Computed values

vitreous ZrSiO4, one N2 molecule, at one cell's bottleneck, in a ring of 3 Zr, 4 Si and 7 O atoms, centred 1.59 Å from the nearest atom of the undisturbed glass, closest contact N to O 2.41 Å by r2SCAN on r2SCAN+rVV10 geometries (remark: not checked against measurements; a learned potential made the glass) → E_TS − E_gas for permeation (TS: highest point of the easiest path through the glass, gas: free-gas reference state) 2.88 eV, diffusion energy barrier ΔE_diff (top of the easiest pathway through the glass, with the lowest-energy site as zero) 2.79 eV
vitreous HfAl2O5, one H2 molecule, at one cell's bottleneck, in a ring of 4 Al, 2 Hf and 6 O atoms, centred 1.5 Å from the nearest atom of the undisturbed glass, closest contact H to O 2.08 Å by PBE0-D3(BJ) on r2SCAN+rVV10 geometries (remark: not checked against measurements; a learned potential made the glass; for the intact gas, which may also react with the glass) → E_TS − E_gas for permeation (TS: highest point of the easiest path through the glass, gas: free-gas reference state) 1.28 eV, diffusion energy barrier ΔE_diff (top of the easiest pathway through the glass, with the lowest-energy site as zero) 0.79 eV
vitreous MgSiO3, one N2 molecule, at one cell's bottleneck, in a ring of 3 Mg, 3 Si and 6 O atoms, centred 1.32 Å from the nearest atom of the undisturbed glass, closest contact N to Mg 2.33 Å by r2SCAN+rVV10 (remark: not checked against measurements; a learned potential made the glass; bonds of the glass change; a lower path may be missing; the top is approximate, as no saddle converged) → E_TS − E_gas for permeation (TS: highest point of the easiest path through the glass, gas: free-gas reference state) 3.29 eV, diffusion energy barrier ΔE_diff (top of the easiest pathway through the glass, with the lowest-energy site as zero) 3.28 eV, ΔZPE (permeation barrier) 0.06 eV
vitreous Al3O3N, one triplet O2 molecule, at one cell's bottleneck, in a ring of 5 Al and 5 O atoms, centred 1.22 Å from the nearest atom of the undisturbed glass, closest contact O to O 1.98 Å by r2SCAN+rVV10 (remark: not checked against measurements; a learned potential made the glass; bonds of the glass change; the search can miss sites where the gas takes an electron or reacts; for the intact gas, which may also react with the glass; the gas is partly an ion, which semilocal DFT favours; some of the gas's spin passes to the glass; a lower path may be missing) → E_TS − E_gas for permeation (TS: highest point of the easiest path through the glass, gas: free-gas reference state) 5.18 eV, diffusion energy barrier ΔE_diff (top of the easiest pathway through the glass, with the lowest-energy site as zero) 4.20 eV, ΔZPE (permeation barrier) 0.06 eV
vitreous CaMgSi2O6, one H2 molecule, at one cell's bottleneck, in a ring of 1 Ca, 2 Mg, 2 Si and 5 O atoms, centred 1.73 Å from the nearest atom of the undisturbed glass, closest contact H to O 1.81 Å by r2SCAN+rVV10 (remark: not checked against measurements; a learned potential made the glass) → E_TS − E_gas for permeation (TS: highest point of the easiest path through the glass, gas: free-gas reference state) 1.38 eV, diffusion energy barrier ΔE_diff (top of the easiest pathway through the glass, with the lowest-energy site as zero) 1.38 eV, ΔZPE (permeation barrier) 0.21 eV
vitreous As2Se3, one NO molecule, at one cell's bottleneck, centred 1.96 Å from the nearest atom of the undisturbed glass, closest contact N to Se 2.66 Å by rev-vdW-DF2 on r2SCAN+rVV10 geometries (remark: not checked against measurements; a learned potential made the glass; the search can miss sites where the gas takes an electron or reacts) → E_TS − E_gas for permeation (TS: highest point of the easiest path through the glass, gas: free-gas reference state) 0.28 eV, diffusion energy barrier ΔE_diff (top of the easiest pathway through the glass, with the lowest-energy site as zero) 0.64 eV
vitreous Y2Si2O7, one Kr atom, at one cell's bottleneck, in a ring of 2 Y, 5 Si and 7 O atoms, centred 1.41 Å from the nearest atom of the undisturbed glass, closest contact Kr to O 2.57 Å by r2SCAN+rVV10 (remark: not checked against measurements; a learned potential made the glass; bonds of the glass change; a lower path may be missing) → E_TS − E_gas for permeation (TS: highest point of the easiest path through the glass, gas: free-gas reference state) 3.96 eV, diffusion energy barrier ΔE_diff (top of the easiest pathway through the glass, with the lowest-energy site as zero) 3.13 eV, ΔZPE (permeation barrier) 0.02 eV
borosilicate glass (BSG) with 4 B atoms per 15 Si atoms (Si30B8O72 cell), one HF molecule, at one cell's bottleneck, in a ring of 8 Si and 8 O atoms, centred 2.22 Å from the nearest atom of the undisturbed glass, closest contact H to O 1.70 Å by PBE0-D3(BJ) on r2SCAN+rVV10 geometries (remark: not checked against measurements; the glass is a bond-switching model) → E_TS − E_gas for permeation (TS: highest point of the easiest path through the glass, gas: free-gas reference state) 0.10 eV, diffusion energy barrier ΔE_diff (top of the easiest pathway through the glass, with the lowest-energy site as zero) 0.58 eV
vitreous Nb2O5, one N2 molecule, at one cell's bottleneck, in a ring of 6 Nb and 6 O atoms, centred 1.72 Å from the nearest atom of the undisturbed glass, closest contact N to O 2.41 Å by rev-vdW-DF2 on r2SCAN+rVV10 geometries (remark: not checked against measurements; a learned potential made the glass) → E_TS − E_gas for permeation (TS: highest point of the easiest path through the glass, gas: free-gas reference state) 1.92 eV, diffusion energy barrier ΔE_diff (top of the easiest pathway through the glass, with the lowest-energy site as zero) 1.82 eV
Si-rich a-SiN:H with 13 at.% H (Si52N56H16 model), one H2 molecule, at one cell's bottleneck, in a ring of 6 Si and 4 N atoms, centred 1.81 Å from the nearest atom of the undisturbed glass, closest contact H to N 1.81 Å by r2SCAN on r2SCAN+rVV10 geometries (remark: not checked against measurements; the glass is a bond-switching model) → E_TS − E_gas for permeation (TS: highest point of the easiest path through the glass, gas: free-gas reference state) 1.52 eV, diffusion energy barrier ΔE_diff (top of the easiest pathway through the glass, with the lowest-energy site as zero) 1.53 eV
vitreous SnO2, one Ne atom, at one cell's bottleneck, in a ring of 6 Sn and 6 O atoms, centred 1.53 Å from the nearest atom of the undisturbed glass, closest contact Ne to O 2.14 Å by PBE0-D3(BJ) on r2SCAN+rVV10 geometries (remark: not checked against measurements; a learned potential made the glass; bonds of the glass change) → E_TS − E_gas for permeation (TS: highest point of the easiest path through the glass, gas: free-gas reference state) 2.67 eV, diffusion energy barrier ΔE_diff (top of the easiest pathway through the glass, with the lowest-energy site as zero) 2.69 eV
vitreous GeO2, one H2 molecule, at one cell's bottleneck, in a ring of 11 Ge and 11 O atoms, centred 2.15 Å from the nearest atom of the undisturbed glass, closest contact H to O 2.08 Å by r2SCAN+rVV10 (remark: not checked against measurements; a learned potential made the glass) → E_TS − E_gas for permeation (TS: highest point of the easiest path through the glass, gas: free-gas reference state) 0.55 eV, diffusion energy barrier ΔE_diff (top of the easiest pathway through the glass, with the lowest-energy site as zero) 0.68 eV, ΔZPE (permeation barrier) 0.17 eV
vitreous Y2O3, one H2 molecule, at one cell's bottleneck, in a ring of 3 Y and 3 O atoms, centred 1.68 Å from the nearest atom of the undisturbed glass, closest contact H to O 1.62 Å by r2SCAN on r2SCAN+rVV10 geometries (remark: not checked against measurements; a learned potential made the glass; bonds of the glass change; for the intact gas, which may also react with the glass; counted from a lower form of the glass; a lower path may be missing) → E_TS − E_gas for permeation (TS: highest point of the easiest path through the glass, gas: free-gas reference state) 1.95 eV, diffusion energy barrier ΔE_diff (top of the easiest pathway through the glass, with the lowest-energy site as zero) 1.82 eV
amorphous MgAl2O4, one Kr atom, at one cell's bottleneck, in a ring of 5 Al, 1 Mg and 6 O atoms, centred 1.3 Å from the nearest atom of the undisturbed glass, closest contact Kr to O 2.50 Å by rev-vdW-DF2 on r2SCAN+rVV10 geometries (remark: not checked against measurements; a learned potential made the glass; bonds of the glass change; a lower path may be missing) → E_TS − E_gas for permeation (TS: highest point of the easiest path through the glass, gas: free-gas reference state) 5.78 eV, diffusion energy barrier ΔE_diff (top of the easiest pathway through the glass, with the lowest-energy site as zero) 3.50 eV
normal-density amorphous SiO2 generated by bond switching, one HCl molecule by rev-vdW-DF2 on r2SCAN+rVV10 geometries (remark: not checked against measurements; the glass is a bond-switching model; in some cells the gas only turns or shifts at the saddle, or the top is approximate, as no saddle converged) → median activation energy of permeability for 5 model cells (peak of the lowest-barrier path across the glass, gas-phase reference) 1.09 eV, median diffusion barrier over 5 cells (highest point on the lowest-barrier path through the glass, relative to the lowest-energy site) 1.41 eV
a-SiCN:H (21 at.% H, Si46N32C26H28), one H2O molecule, at one cell's bottleneck, in a ring of 8 Si, 4 C and 4 N atoms, centred 1.68 Å from the nearest atom of the undisturbed glass, closest contact H to N 1.52 Å by rev-vdW-DF2 on r2SCAN+rVV10 geometries (remark: not checked against measurements; the glass is a bond-switching model; for the intact gas, which may also react with the glass) → E_TS − E_gas for permeation (TS: highest point of the easiest path through the glass, gas: free-gas reference state) 0.79 eV, diffusion energy barrier ΔE_diff (top of the easiest pathway through the glass, with the lowest-energy site as zero) 1.50 eV